Calculated properties

formula  symmetry  theory  long-wavelength refractive index  high-frequency dielectric constant  589 nm refractive index  birefringence Δn at long wavelengths  589 nm birefringence  constringence
CsRbGeOSe2  P-1  r2SCAN+rVV10 shifted to the HSE06 gap  1.91  3.67  1.98  0.274  0.330  18
Cs2Ac2NpS6  C2/m  r2SCAN+rVV10 shifted to the HSE06 gap  2.02  4.10  2.10  0.116  0.141  17